Calculated properties

trigonal K4B3N3 in P321 was studied in r²SCAN, where its ρ equals 1.14 g/cm³, its energy relative to competing phases equals 46 meV/atom, its cohesive energy per atom equals 4.42 eV atom⁻¹ and its density of states at the Fermi level equals 0.27 per eV per atom. Within r2SCAN+rVV10, CdZrO3 in R3c is found to have a ρ of 6.49 g/cm³, an energy relative to competing phases of 45 meV/atom and a cohesive energy per atom of 5.93 eV atom⁻¹. Within r²SCAN, tetragonal NaZnN in P42/mmc is found to have a ρ of 3.80 g/cm³, an energy relative to competing phases of 61 meV/atom and a density of states at the Fermi level of 0.02 per eV per atom. When PbF2 (phase not stated) is measured, the density is 8.24 g/cm³ (293 K, one of two values) and the cohesive energy is 244.2 kcal/mol (experimental atomization energy per formula unit). hexagonal PbF2 in P-62m was studied in r²SCAN, where its ρ equals 8.75 g/cm³, its energy relative to competing phases equals 19 meV/atom and its cohesive energy per atom equals 4.06 eV atom⁻¹. Within r²SCAN, rhombohedral NiCuH2 in R-3m is found to have a ρ of 7.75 g/cm³, an energy relative to competing phases of 63 meV/atom, a cohesive energy per atom of 3.25 eV atom⁻¹ and a density of states at the Fermi level of 0.19 per eV per atom. cubic Ac4Ir3 in I-43d was studied in r²SCAN, where its ρ equals 12.26 g/cm³, its energy relative to competing phases equals 7 meV/atom, its cohesive energy per atom equals 5.73 eV atom⁻¹ and its density of states at the Fermi level equals 0.59 per eV per atom. orthorhombic NaMgBi in Pnma was studied in r2SCAN+rVV10, where its ρ equals 5.15 g/cm³ and its cohesive energy per atom equals 2.34 eV atom⁻¹. Th2PtH4 in I4/mcm was studied in r²SCAN, where its ρ equals 12.30 g/cm³, its cohesive energy per atom equals 4.54 eV atom⁻¹ and its density of states at the Fermi level equals 0.496 per eV per atom. Within r2SCAN+rVV10, tetragonal NaCu2S2 in P42/m is found to have a ρ of 3.60 g/cm³, a cohesive energy per atom of 3.66 eV atom⁻¹ and a density of states at the Fermi level of 0.325 per eV per atom. Within r²SCAN, Li6MgO4 in P42/nmc is found to have a ρ of 2.21 g/cm³, an energy relative to competing phases of 19 meV/atom and a cohesive energy per atom of 4.19 eV atom⁻¹. tetragonal Si2BAs in I-42d was studied in r²SCAN, where its ρ equals 3.63 g/cm³. Within r²SCAN, monoclinic Li3GaF6 in Cm is found to have a ρ of 3.33 g/cm³ and a cohesive energy per atom of 4.34 eV atom⁻¹. Within r2SCAN+rVV10, RbMn2AuAs2 in I4/mmm is found to have a ρ of 6.08 g/cm³, an energy relative to competing phases of 24 meV/atom and a cohesive energy per atom of 3.44 eV atom⁻¹. Within r²SCAN, HfZrN in Cmmm is found to have a ρ of 9.99 g/cm³, an energy relative to competing phases of 10 meV/atom and a density of states at the Fermi level of 0.41 per eV per atom. tetragonal MgGaGe in P4/nmm was studied in r²SCAN, where its ρ equals 4.66 g/cm³, its energy relative to competing phases equals 206 meV/atom, its cohesive energy per atom equals 2.78 eV atom⁻¹ and its density of states at the Fermi level equals 0.37 per eV per atom. Within r²SCAN, tetragonal CsGa2AsS2 in P-4m2 is found to have a ρ of 4.50 g/cm³, an energy relative to competing phases of 84 meV/atom and a cohesive energy per atom of 3.42 eV atom⁻¹. Within r2SCAN+rVV10, orthorhombic NbWO2Cl6 in Imm2 is found to have a ρ of 3.73 g/cm³, an energy relative to competing phases of 24 meV/atom and a cohesive energy per atom of 4.58 eV atom⁻¹. Within r²SCAN, tetragonal Mg3Ga in I4/mmm is found to have a ρ of 2.95 g/cm³, an energy relative to competing phases of 48 meV/atom, a cohesive energy per atom of 2.07 eV atom⁻¹ and a density of states at the Fermi level of 0.33 per eV per atom. Experiment gives Al2CO (wurtzite, P63mc) a density of 3.09 g/cm³ (X-ray density). orthorhombic Al2CO in Pna21 was studied in r²SCAN, where its ρ equals 3.06 g/cm³, its energy relative to competing phases equals 81 meV/atom and its cohesive energy per atom equals 5.84 eV atom⁻¹. In experiments on AgInSe2 (I-42d), the cohesive energy is 3.122 eV per atom (mass spectrometry). In experiments on AgInSe2 (chalcopyrite, I-42d), the density is 5.81 g/cm³ (X-ray). Within r2SCAN+rVV10, rhombohedral AgInSe2 in R-3m is found to have a ρ of 7.13 g/cm³, an energy relative to competing phases of 23 meV/atom and a cohesive energy per atom of 3.28 eV atom⁻¹. monoclinic Li3NbO4 in P21/m was studied in r2SCAN+rVV10, where its ρ equals 3.92 g/cm³, its energy relative to competing phases equals 44 meV/atom and its cohesive energy per atom equals 5.50 eV atom⁻¹. tetragonal LiSc2O3 in I41/amd was studied in r²SCAN, where its ρ equals 3.94 g/cm³, its energy relative to competing phases equals 24 meV/atom, its cohesive energy per atom equals 6.24 eV atom⁻¹ and its density of states at the Fermi level equals 0.19 per eV per atom. monoclinic K4Li3Be3(BF4)F12 in Cc was studied in r2SCAN+rVV10, where its ρ equals 2.16 g/cm³, its energy relative to competing phases equals 26 meV/atom and its cohesive energy per atom equals 4.82 eV atom⁻¹. rhombohedral SrAcClF4 in R3m was studied in r2SCAN+rVV10, where its ρ equals 5.75 g/cm³ and its cohesive energy per atom equals 5.67 eV atom⁻¹. monoclinic NdYSbTe3 in Pm was studied in r2SCAN+rVV10, where its ρ equals 6.97 g/cm³, its energy relative to competing phases equals 25 meV/atom and its density of states at the Fermi level equals 0.13 per eV per atom. orthorhombic Li3Ca4IrN4 in Pmmm was studied in r²SCAN, where its ρ equals 3.78 g/cm³, its energy relative to competing phases equals 13 meV/atom, its cohesive energy per atom equals 4.04 eV atom⁻¹ and its density of states at the Fermi level equals 0.06 per eV per atom. In the lab, Rh2O3 (Pbcn) shows a density of 8.28 g/cm³ (high-pressure orthorhombic, directly measured density). Rh2O3 in Pbcn was studied in r²SCAN, where its ρ equals 8.31 g/cm³, its energy relative to competing phases equals -33 meV/atom and its cohesive energy per atom equals 4.77 eV atom⁻¹. Mg2TiS4 in Cmmm was studied in r²SCAN, where its ρ equals 2.75 g/cm³, its energy relative to competing phases equals 28 meV/atom and its cohesive energy per atom equals 4.42 eV atom⁻¹. Experiment gives PtB (P63/mmc) a density of 17.253 g/cm³ (X-ray). hexagonal PtB in P63/mmc was studied in r²SCAN, where its ρ equals 15.54 g/cm³, its energy relative to competing phases equals 280 meV/atom, its cohesive energy per atom equals 5.87 eV atom⁻¹ and its density of states at the Fermi level equals 0.43 per eV per atom. Within r2SCAN+rVV10, orthorhombic CsBi2CuS4 in Cmc21 is found to have a ρ of 5.95 g/cm³, an energy relative to competing phases of 2 meV/atom and a cohesive energy per atom of 3.44 eV atom⁻¹. monoclinic Y4Ni2Zn3 in P2/m was studied in r²SCAN, where its ρ equals 6.01 g/cm³, its energy relative to competing phases equals 28 meV/atom, its cohesive energy per atom equals 3.74 eV atom⁻¹ and its density of states at the Fermi level equals 0.63 per eV per atom. LaRh in P63/mmc was studied in r²SCAN, where its ρ equals 8.07 g/cm³, its cohesive energy per atom equals 5.21 eV atom⁻¹ and its density of states at the Fermi level equals 0.243 per eV per atom.